| crystal | space group | case | functional | distance from the Na atom to its nearest neighbour, Si (charge +1) [Å] | displacement of the Na atom from the lattice site (charge +1) [Å] | distance from the Na atom to its nearest neighbour, Si (charge 0) [Å] | displacement of the Na atom from the lattice site (charge 0) [Å] | distance from the Na atom to its nearest neighbour, Si (charge -1) [Å] | displacement of the Na atom from the lattice site (charge -1) [Å] |
|---|---|---|---|---|---|---|---|---|---|
| diamond cubic Si | Fd-3m, cubic | substitutional Na (Na_Si) | DD-RSH-CAM | 2.66 | 0.91 | 2.67 | 1.05 | 2.70 | 1.11 |